First-principles data

Within SevenNet-l3i5 (machine-learned potential), Al3P2As(11-20) surface [P3m1, #156] (7.8 Å thick film) is found to have a surface energy σ of 0.8 J m-2.
Within LDA, CuPt-ordered Ga2PAs(11-20) surface (5.8 Å thick film) is found to have a surface energy σ of 0.9 J m-2.
The (11-20) surface of PbCdSSe [R3m] (6.3 Å film) was studied in PBEsol, where its surface energy σ equals 0.3 J m-2.
Pt2SSe2Te(010) surface [Cm, #8] (7.6 Å thick film) was studied in PBE, where its surface energy σ equals 0.8 J m-2.